Simulation summary

Compound  System  Method  Remark  Onset of the O K-edge absorption (where the cross-section reaches 0.25 Mb) [eV]  Centroid of the O K-edge absorption (over 528 to 548 eV) [eV]  Peak energy of the O K-edge absorption (1st of 4 peaks) [eV]  Peak energy of the O K-edge absorption (2nd of 4 peaks) [eV]  Peak energy of the O K-edge absorption (3rd of 4 peaks) [eV]  Peak energy of the O K-edge absorption (4th of 4 peaks) [eV]
amorphous In-Ga-Zn oxide (In:Ga:Zn = 2:1:3)  O atom (neighbours Zn at 1.97 Å (which has 4 O), In at 2.14 Å (5 O), Zn at 2.20 Å (4 O), In at 2.29 Å (6 O)), defect-free, quenched sample 4, 1 eV broadening, energy scale calibrated to ZnO's measured peak  LAK with a full core hole on r2SCAN geometries  such values missed their lab check; a learned potential made the glass  531.11  537.99  533.0  534.6  536.7  538.2